DFT results

At the HSE level, C19H15ClN2O (space group P-1) shows a calculated bandgap energy of 3.0 eV.